Simulation summary

PBE predicts that 8H-silicon carbide (+1.5% biaxial strain in the (0001) plane, other dimensions held) has an energy relative to the unstrained cell of 7.551 meV/atom and a mean in-plane stress, positive in tension of 8.240 GPa.